Mg2NiRh (P4/mmm, No. 123)
functional: WC
density of states within about 0.2 eV of the Fermi level: 0.411 states/eV per atom
mean Fermi velocity: 5.065 10⁵ m/s

RuTi3 (P4/mmm, No. 123)
functional: rVV10
density of states within about 0.2 eV of the Fermi level: 1.350 states/eV per atom
mean Fermi velocity: 2.756 10⁵ m/s
energy relative to the Immm structure: 40.29 meV/atom